Q: What does r2SCAN give for Ca3MgV2O9 (C2/c)?
A: The density is 3.90 g/cm³, the energy above competing phases is 57 meV/atom and the cohesive energy is 5.86 eV/atom.

Task: estimate the r2SCAN+rVV10 result for Nb2O4BrCl (Pmn21).
Answer: volume 19 Å³/atom

Q: What does r2SCAN give for rutile SnO2(100) surface (P4_2/mnm)?
A: The surface energy is 1.5 J/m2.

Task: estimate the PBE result for CsCl-type PdMg.
Answer: net magnetic moment 0.0 μB/atom

Q: What does PBE give for Ir5Ac2B4 (Fmmm)?
A: The density is 14.51 g/cm³, the energy above competing phases is -16 meV/atom, the cohesive energy is 6.91 eV/atom and the states at Fermi level is 0.24 per eV per atom.

Q: What does r2SCAN give for Gd4K6O9 (C2/m)?
A: The largest atomic moment is 6.86 μB, the magnetisation is 0.00 T and the lead of parallel spins over the best other order is -3 meV per magnetic atom.

Q: What does r2SCAN+rVV10 give for CoThH4 (P2_1/m)?
A: The density is 8.85 g/cm³, the energy above competing phases is 19 meV/atom, the cohesive energy is 3.90 eV/atom and the states at Fermi level is 0.07 per eV per atom.

Q: What does HSE (25% exact exchange in Si, 33% in Ge) give for Si:B ([B] = 10^19.4 cm⁻³) grown at 1200 °C?
A: The acceptor level is 0.0283 eV.

Q: What does r2SCAN give for monoclinic Ga2S3 (Cc)?
A: The net magnetic moment is 0.0 μB/atom.

Task: estimate the VASP (PBEsol) result for a Σ7(21-30) ruthenium bicrystal with Hf solute at the interface.
Answer: segregation energy -2.27 eV per solute, embrittling potency -0.284 eV per solute, segregation energy of the least bound solute -2.27 eV and boundary expansion 0.863 Å

Q: What does r2SCAN give for Co3La (C2/m)?
A: The volume is 16 Å³/atom.

Q: What does r2SCAN give for Fe2YGe2 (I4/mmm)?
A: The density is 6.87 g/cm³, the energy above competing phases is -29 meV/atom, the cohesive energy is 4.72 eV/atom and the states at Fermi level is 0.32 per eV per atom.